## Pd-Fe-Cu-Ni compound PdFe2Cu2Ni2 [P-1]
r2SCAN meta-GGA results
density: 9.183 g/cm3
nearest-neighbor distance averaged over all atoms: 2.475 Å
a-axis lattice constant: 4.344 Å
unit-cell parameter b: 4.458 Å
cell length c: 4.527 Å
average bond length from Cu to its 12 closest atoms: 2.566 Å